Simulation summary

Crystal & Case & Theory & Remark & Substitution energy [eV] \\
\hline
anti-NiAs-type NbN & In_{Nb} center, 1 in 18 & HSE06 & doubtful: it includes the strain energy of another functional's geometry & 5.44 \\